| compound | case | method | remark | log10 of the net rate per site in s⁻¹, ignoring competing reactions (150 °C) | log10 of the net rate per site in s⁻¹, ignoring competing reactions (250 °C) | log10 of the net rate per site in s⁻¹, ignoring competing reactions (350 °C) | log10 of the net rate per site in s⁻¹, ignoring competing reactions (450 °C) |
|---|---|---|---|---|---|---|---|
| a-SiO2 slab with 4.1 surface OH per nm² | reaction O-H* + SiMe2(C2H4CF3)(NMe2) → O-SiMe2(C2H4CF3)* + HNMe2 (SiMe2(C2H4CF3)(NMe2) = (dimethylamino)dimethyl(3,3,3-trifluoropropyl)silane), surface cell area 1.45 nm², p = 10 Pa | transition-state theory on optB88-vdW//r2SCAN+rVV10 | r2SCAN+rVV10 missed its lab check on sticking probabilities; one patch of a glass that a learned potential made; the saddle may be that of another motion; the slab has a lower form | 3.2 | 2.3 | 1.4 | 0.7 |